PBEsol gives Au6In5Bi (No. 155) (under uniaxial strain of +4.5% in the [1-100] direction) a computed band gap of 0.00 eV.
HSE06 gives Sc3RhPd2Ga3 (No. 189) a computed band gap of 0.00 eV.
r2SCAN+D3(BJ)-ATM gives C12H12N2Te2 (No. 2) (external pressure of 6 GPa) (remark: doubtful: the cell isn't fully relaxed) a computed band gap of 1.21 eV.
HSE06+D3(BJ) predicts that C20H12F2N4O4 (No. 15) has a computed band gap of 2.50 eV.
HSE06 gives tetragonal BaTiO3 (No. 99) (uniaxially strained by +2.4% along [110], zero transverse strain) a computed band gap of 3.08 eV. Experimentally, unstrained BaTiO3 (perovskite, P4mm) has a band gap of 3.22 eV.
HSE06 predicts that SiC (No. 115) has a computed band gap of 0.00 eV. When SiC (4H, P63mc) is measured, the band gap is 3.25 eV (298 K).
HSE06 predicts that CaFeNiSi2 (No. 5) has a computed band gap of 0.00 eV.
HSE06 gives WCo4Pd4 (Cm) a computed band gap of 0.00 eV.
HSE06 predicts that Sr3Ca5Ni2S12 (R32) has a computed band gap of 1.06 eV.
HSE06+D3 predicts that C20H20S2 (P-1) (at 0.5 GPa) has a computed band gap of 3.48 eV.
GW (G0W0@r2SCAN) gives Sn6SSeTe4 (No. 8) (remark: doubtful) a computed band gap of 0.27 eV.
LDA predicts that CPb3 (No. 59) has a computed band gap of 0.00 eV.
vdW-DF2 gives TaSiC2 (P-4m2) (on the lattice of TiSiC2) a computed band gap of 0.00 eV.
HSE06 predicts that Y3AsO6 (No. 148) has a computed band gap of 3.84 eV.
HSE06 gives Au3Cu (No. 11) a computed band gap of 0.00 eV. When Au3Cu (ordered L1_2, Pm-3m) is measured, the band gap is 0 eV (metallic, no gap).
HSE06+D3(BJ) predicts that HfTa2S2Se4 (No. 156) (+3% biaxial strain parallel to (0001)) has a computed band gap of 0.00 eV.
HSE06 gives HfRu3C (Pm-3m) a computed band gap of 0.00 eV.
GW (G0W0@PBEsol) gives MoS2 (No. 187) (external pressure of 2 GPa) a computed band gap of 1.24 eV.
HSE06 predicts that AgGa2PSe2 (I-4m2) has a computed band gap of 1.33 eV.
r2SCAN gives Zr4AuC2As (No. 187) (cell parameters taken from Ti4AuC2As) a computed band gap of 0.00 eV.
HSE06 gives Zr3TiAs4 (P3m1) (at 5 GPa) a computed band gap of 0.00 eV.
r2SCAN predicts that SnBi2O6 (P-31m) (at 7.5 GPa) has a computed band gap of 0.00 eV.
HSE06 gives Ba2LaCoO6 (Fm-3m) (+1% biaxial strain in the (001) plane) (remark: doubtful) a computed band gap of 1.44 eV.
SCAN predicts that Li8Hg (No. 139) has a computed band gap of 0.00 eV.